First-principles data

Within LAK on r²SCAN geometries, an O atom (bonded to 1 In, 1 Ga and 2 Zn; 3.62 Å from the defect) at interstitial H (charge +1; as a hydroxyl; nearest metals Zn at 2.4 Å, Zn at 2.5 Å, Ga at 2.6 Å, In at 2.8 Å and Zn at 2.8 Å) in a-InGaZnO$_{4}$ cooled at a rate of 270 × 10¹² K/s (remark: such values missed their lab check; a learned potential made the glass; includes a lasting rearrangement of the glass) is found to have an oxygen-17 quadrupolar coupling C_Q of -1.41 MHz.